Simulation summary

Calculations on the band of the Si-O stretch of OH bonded to Si (mixed with the motion of the slab's own bonds; the higher in wavenumber of 2 such; 2 modes per cell) at the reacting site after the step O-H* + SiMe3(NC4H8) → O-SiMe2(NC4H8)* + CH4 on (101) surface of α-cristobalite SiO₂ with 4.9 Q³ silanols/nm² (in-plane cell area of 1.6 nm²) with GGA-PBEsol (remark: the product may have lower forms) yield a mean internuclear distance r of the bonds taking part in the stretch of 1.626 Å.